{"formula": "ZrVGe", "sg": "I4/mmm, no. 139", "case": "(0 0 1) surface", "xc": "PET-MAD", "transition-state energy for H2 dissociation (MLIP energies and geometries) [eV]": 0.46, "adsorption energy of intact H2 from a machine-learned potential, with geometries optimized by the same potential [eV]": -0.16, "MLIP energy of adjacent coadsorbed H2 fragments (MLIP-relaxed structures) [eV]": -0.23}